## KBa2Br5 (space group Immm)
r2SCAN+rVV10 results
energy offset between the first and second valence bands: 0.13 eV

## BaYbFe4O7 (space group No. 4)
r2SCAN+U results
effective density of states in the valence band at 300 K: 7.5e+20 cm^-3
energy separation to the next valence band of the same spin: 0.00 eV
absolute VBM↑–VBM↓ separation: 0.25 eV

## BiFe2GaO6 (space group No. 15)
r2SCAN+U shifted to the HSE06 gap results
E_onset (direct absorption, α = 1/μm): 3.68 eV
calculated excess of the optical onset over the energy gap: 0.24 eV
E_onset (direct absorption, α = 10/μm): 4.06 eV
absorption coefficient at 589 nm from direct transitions: 0.00 per μm
theoretical maximum power conversion efficiency of a 0.5 μm thick solar cell from direct absorption: 0.7 %

## Li3Bi2PuS6 (space group No. 12)
r2SCAN shifted to the HSE06 gap results
calculated excess of the optical onset over the energy gap: 0.97 eV
E_onset (direct absorption, α = 10/μm): 4.12 eV
absorption coefficient at 589 nm from direct transitions: 0.00 per μm
theoretical maximum power conversion efficiency of a 0.5 μm thick solar cell from direct absorption: 2.8 %